At the PW91 level, TiNb5N6 [R32] shows a calculated band gap E_g of 0.00 eV. According to PBEsol, CdScGaC2 [P-4m2, tetragonal] has a calculated band gap E_g of 0.00 eV.